First-principles data

formula; theory; remark; result
film of Ti₃La on a-HfO₂; r²SCAN; "a learned potential made the glass; this method failed a lab check: effective work function on HfO₂"; effective work function 3.34 eV
Co3Ta on amorphous Al2O3; r²SCAN; "a learned potential made the glass; this method failed a lab check: effective work function on HfO₂"; effective work function 4.14 eV
film of Ir₃Cr on a-SiO₂; r²SCAN; a learned potential made the glass; "effective work function 4.64 eV; work function of the parted electrode 4.94 eV; unrelaxed work of separation 0.805 J/m²"
film of Ni₃Sc on a-SiO₂; r²SCAN; a learned potential made the glass; "effective work function 3.84 eV; work function of the parted electrode 3.26 eV; unrelaxed work of separation 1.85 J/m²"
film of BeY on a-Al₂O₃; r²SCAN; "a learned potential made the glass; this method failed a lab check: effective work function on HfO₂"; effective work function 3.43 eV
film of LuW on a-HfO₂; r²SCAN; "a learned potential made the glass; this method failed a lab check: effective work function on HfO₂"; effective work function 3.25 eV
film of Zr₃Mo on a-Al₂O₃; r²SCAN; "a learned potential made the glass; this method failed a lab check: effective work function on HfO₂"; effective work function 3.77 eV
film of thallium on a-SiO₂; r²SCAN; a learned potential made the glass; "effective work function 3.60 eV; work function of the parted electrode 3.44 eV; unrelaxed work of separation 0.140 J/m²"
film of Lu₃Ni on a-HfSiO₄; r²SCAN; "a learned potential made the glass; this method failed a lab check: effective work function on HfO₂"; effective work function 3.69 eV
TiZr on amorphous ZrO2; r²SCAN; "a learned potential made the glass; this method failed a lab check: effective work function on HfO₂"; effective work function 3.71 eV
Tl3Zr on amorphous ZrO2; r²SCAN; "a learned potential made the glass; this method failed a lab check: effective work function on HfO₂"; effective work function 3.84 eV
film of CoCu on a-HfSiO₄; r²SCAN; "a learned potential made the glass; this method failed a lab check: effective work function on HfO₂"; effective work function 4.41 eV
film of Pd₃Hf on a-Al₂O₃; r²SCAN; "a learned potential made the glass; this method failed a lab check: effective work function on HfO₂"; effective work function 4.39 eV
film of Au₃Ti on a-SiO₂; r²SCAN; a learned potential made the glass; "effective work function 4.30 eV; work function of the parted electrode 4.42 eV; unrelaxed work of separation 0.575 J/m²"
Ga on amorphous HfSiO4; r²SCAN; "a learned potential made the glass; this method failed a lab check: effective work function on HfO₂"; effective work function 4.25 eV
film of Re₃Bi on a-ZrO₂; r²SCAN; "a learned potential made the glass; this method failed a lab check: effective work function on HfO₂"; effective work function 4.43 eV